Simulation summary

Task: estimate the HSE06 hybrid DFT result for Li in an interstitial position in ferroelectric orthorhombic hafnium oxide (remark: further charges may be stable).
Answer: zero-phonon transition energy for hole capture by the q = 0 defect 5.33 eV, structural relaxation energy after a defect of charge 0 captures a hole 1.33 eV, mean phonon energy ħω for hole capture at q = 0 57 meV, lower-bound estimate of the Huang–Rhys parameter S for hole trapping in charge state 0 23.2, classical NMP hole-capture barrier (initial charge state 0) 3.02 eV and luminescence band maximum for radiative capture of a hole by the defect with charge 0 4.01 eV

Task: estimate the r2SCAN meta-GGA result for the (010) face of Cu2ZnGeTeS3 in Cm (terminated by S over Cu, from the bulk band edges).
Answer: EA 4.85 eV

Task: estimate the r2SCAN+rVV10 result for CrZrTe4 in P2/m.
Answer: overall nucleus-to-nucleus thickness of the 2D sheet 3.60 Å, repeat distance per layer in the bulk 6.57 Å and shortest interlayer contact distance d_min 3.87 Å

Q: What does r2SCAN with HSE06 band edges give for a N-for-O substitution in AgSnO(AsO4) in C2/c (8f (0.1, 0.21, 0.62), at equilibrium with the competing phases the host would decompose into)?
A: The formation energy (EF = Eg/2) is 3.75 eV.

Q: What does r2SCAN meta-GGA give for the (010) face of Ca4ZnGa3 in Pmm2 (terminated by Ca2Ga2 over Ca2ZnGa and, on the other side, terminated by Ca2ZnGa over Ca2Ga2)?
A: The mean surface energy γ is 0.97 J m-2 and the mean direction-averaged surface stress (tensile positive) is 0.5 N/m.

Task: estimate the r2SCAN meta-GGA result for the (103) face of TlCu6S4 in I4/mmm (terminated by S over Cu).
Answer: electron work function 4.96 eV

Task: estimate the r2SCAN meta-GGA result for a neutral Sr vacancy defect in strontium gallate in P21/c (Wyckoff 4e, x = 0.2, y = 0.15, z = 0.2, strontium-rich growth conditions).
Answer: formation energy 10.07 eV

Task: estimate the r2SCAN with HSE06 band edges result for a Si antisite on the Ga site in feldspar-type SrGa2Si2O8 (Wyck. 8f, x/a = 0.13, y/b = 0.07, z/c = 0.88).
Answer: unpaired-electron count n_unp at a net charge of +1 0.00 and unpaired-electron count n_unp at a net charge of 0 1

Q: What does HSE06 hybrid DFT give for a random solid solution of W(S1−xSex)2 (x = 0.625) in P63/mmc?
A: The Ec(K) − E_VBM is 1.73 eV.

Q: What does r2SCAN meta-GGA give for the (110) face of CaGaO(BO3) in Ccc2 (terminated by Ca over O and B)?
A: The filled surface-state position with respect to the VB maximum is 0.30 eV and the mean of the two principal surface stresses (tension positive) is 0.1 N/m.

Q: What does HSE06 hybrid DFT give for the Si–H complex (Si_Y–H_i) in C-type yttrium oxide (remark: Si_Y–H_i(-2) has rearranged away from the named sites; shallow levels aren't counted)?
A: The lowest stable q is -2 e.

Q: What does r2SCAN meta-GGA give for the (0001) face of PbTaS2 in P63/mmc (terminated by Pb over S and, on the other side, terminated by S over Ta)?
A: The mean surface energy γ is 0.41 J m-2 and the mean direction-averaged surface stress (tensile positive) is -0.3 N/m.

Q: What does r2SCAN meta-GGA give for vacancy-mediated Ru diffusion on the Ta sublattice in tantalum in Im-3m (bcc)?
A: The 3D migration barrier is 2.04 eV, the highest saddle-point energy for solute jumps is 2.04 eV, the diffusional activation energy is 4.82 eV, the monovacancy formation energy is 3.05 eV and the Eb(sol–vac) (attraction positive) is 0.26 eV.

Q: What does HSE06 hybrid DFT give for Zr on Rh's site in NaRhZrO4 in Imma?
A: The (+1/0) donor level above the valence band is 1.90 eV, the (+1/0) donor level below the conduction band is 1.18 eV, the (0/−1) acceptor level above the valence band is 2.45 eV and the (0/−1) acceptor level below the conduction band is 0.63 eV.

Task: estimate the r2SCAN meta-GGA result for a neutral P vacancy defect in AsPO5 in P212121 (P-rich).
Answer: formation energy 12.68 eV

Task: estimate the r2SCAN meta-GGA result for the (001) face of Ir3Ge in I4/mcm (terminated by IrGe over 2 Ir).
Answer: electron work function 4.55 eV